Formula & Symmetry & System & Functional & Remark & Highest zone-center phonon frequency [cm⁻¹] \\
\hline
ZnRu$_{2}$Zr & P4/mmm, No. 123 & - & BLYP & without LO-TO splitting & 205 \\
Al$_{5}$InAsSb$_{5}$ & P3m1, No. 156 & (11$\bar{2}$0) biaxial strain, ε = +3% & DFT-PBEsol & without LO-TO splitting & 333 \\